First-principles data

With our DFT code (r2SCAN), we obtain for TiN on 1.9 nm HfO2 and 0.7 nm SiO2, cap plane with 2 Ti, oxygen plane with 3 N, contact plane with 4 Al a Vth of -0.102 V, a channel charge Q$_{ch}$/q of 12.6 10¹²/cm² and an effective work function φ$_{eff}$ of 4.10 eV.

Calculations on TiC/HfO$_2$ (1.8 nm)/SiO$_2$ (0.7 nm) with 1 N in the oxygen plane and 4 Hf in the contact plane with our DFT code (PBE) yield a Vth of -0.388 V, a channel charge Q$_{ch}$/q of 17.9 10¹²/cm², an effective work function φ$_{eff}$ of 3.82 eV and an ideal work of adhesion of 4.91 J/m².

With VASP (PBE), we obtain for the MoC–HfO$_2$–SiO$_2$ heterostructure with 1.8 nm of HfO$_2$, 0.4 nm of SiO$_2$ and an oxygen plane hosting 3 N a Vth of 0.221 V, a log10 of the gate leakage current density of -1.74 A/cm² and an effective work function φ$_{eff}$ of 4.41 eV.

Calculations on WC on 2.4 nm HfO2 and 0.7 nm SiO2, oxygen plane with 1 C and 2 N with our DFT code (LDA) yield a Vth of 0.271 V, a channel charge Q$_{ch}$/q of 5.83 10¹²/cm², an effective work function φ$_{eff}$ of 4.48 eV and an ideal work of adhesion of 8.42 J/m².

Calculations on the NbN electrode on the HfO$_2$/SiO$_2$ bilayer (2.5 nm/0.4 nm) with 3 N at the O plane and 3 Sc at the cap plane with VASP (PBE) yield a Vth of 0.810 V, a log10 of the gate leakage current density of -9.73 A/cm², a channel charge Q$_{ch}$/q of 0.0141 10¹²/cm² and an effective work function φ$_{eff}$ of 5.01 eV.

Calculations on HfN on 2.2 nm HfO2 and 0.5 nm SiO2, oxygen plane with 1 C and 2 N with drift-diffusion with the PBEsol/HSE06 barrier yield a Vth of -0.0250 V and a channel charge Q$_{ch}$/q of 12.9 10¹²/cm².

With VASP (PBE), we obtain for TaC on 2.5 nm HfO2 and 0.5 nm SiO2, oxygen plane with 3 N a Vth of 0.114 V, a log10 of the gate leakage current density of -5.00 A/cm² and an effective work function φ$_{eff}$ of 4.32 eV.